ordered PtS0.75Se1.25 [P3m1, #156], (0001) biaxial strain, ε = +3% by HSE06+D3(BJ) → volume 18.5 A^3/atom
MgZr3Au2NiAl2 [Amm2, #38] by HSE06 → theoretical VBM–CBM gap 0.00 eV
YCuSnSe2S [Cc, #9], (100) biaxial strain, ε∥ = +2.4%, ε⊥ = 0 by PBEsol → lowest optical phonon frequency at Γ (imaginary shown as negative) 39.90 cm^-1
ScMo5 [C2/m, #12], at p = 12 GPa by MACE-MPA-0 (machine-learned potential) → lowest optical phonon frequency at Γ (imaginary shown as negative) 146.8 cm^-1
KMgPCl6 [P312, #149] by PBEsol+D3 → theoretical Eg^dir 3.103 eV
ZrGa2Si [P4/mmm, #123], at the lattice parameters of ZrGa2Al by PBEsol → DOS within ~0.2 eV of EF 0.505 states/eV per atom, ħω_p (directional average) 7.038 eV, intraband plasma energy for polarisation parallel to the basal plane 6.904 eV, ωp ∥ c 7.297 eV, ρ0λ averaged over transport directions 8.936 10⁻¹⁶ Ω m², in-plane ρλ product 9.189 10⁻¹⁶ Ω m²
Rh4Bi4Se3S [R3, #146], +1.6% uniaxial strain parallel to [11-20] by rSCAN → theoretical Eg^dir 0.798 eV
Ca2Ag3Ga [Cm, #8] by r2SCAN → electron-phonon coupling constant λ 0.423, electron MFP at room temperature 5.692 nm
AgNi2Cu3 [P6/mmm, #191] by HSE12s (remark: without LO-TO splitting) → highest optical phonon frequency at Γ 335 cm^-1
Ir2PdGa3 [P4/mmm, #123] by SCAN (remark: doubtful: it includes the strain energy of another functional's geometry) → ΔEf -0.46 eV per atom
CoAsTe [Pmn21, #31] by r²SCAN-L → ΔEf -0.23 eV per atom
ZrNb3Ti4Ge4 [Amm2, #38] by PET-OMat-S (machine-learned potential) → bulk modulus 140 GPa